DFT results

Within r2SCAN+rVV10, tetragonal (P42/nmc) HfO2 with Ni on 9.38% of the cation sites and compensating vacancies on 4.69% of the O sites (stress-free, one quasi-random Hf29Ni3O61 cell) (remark: the tetragonal cell is distorted, and is tetragonal only on average) is found to have a mean q_B(Ni) of 1.32 e, a mean q_B(Hf) of 2.72 e and a mean q_B(O) of -1.36 e.